Simulation summary

transition-state theory on r2SCAN+rVV10 (no better than guessing on published processes) gives the initial uptake of tricarbonyl(trimethylenemethane)ruthenium with no inhibitor on disordered RuO2 layer on Ru(0001), with 3.8 OH per nm² (a model of ruthenium's native oxide) versus amorphous SiO2 with 4.1 OH per nm² (precursor at 10 Pa) (remark: this method missed its lab check on sticking probabilities; first steps on ideal surfaces, not a film's selectivity; one patch of a glass that a learned potential made; the reference surface relaxed to a lower form; the slab has a lower form; this approach missed its lab check on selectivity; uptake on oxidised Ru may be too low) a log10 of the uptake rate ratio, surface-oxidized Ru versus SiO2, 150 °C of 2.9.